Q: What does DFT-r2SCAN give for a stack of amorphous SiO2 between TaN(001) electrodes with 4.0 more O per nm² (interface 2) (remark: one small model of the interface)?
A: The areal density of Ta-O bonds from electrode to oxide is 8.8 per nm² and the mean length of Ta-O bonds from electrode to oxide is 1.99 Å.